Computed values

When SnO2 (C2/m) is calculated with SevenNet-l3i5 (machine-learned potential), the E_f is -1.6 eV per atom. In experiments on SnO2 (tetragonal, P42/mnm), the formation enthalpy is -580.7 kJ/mol (298 K).
We ran WC on La7In (Fm-3m) and found that its computed VBM–CBM gap is 0.0 eV.
We ran r2SCAN on BaZnOS (P63mc) and found that its E_f is -2.0 eV per atom.
We ran r2SCAN on Ra3Sr3Se2O4 (P-1) and found that its average volume per atom is 27 Å³ per atom.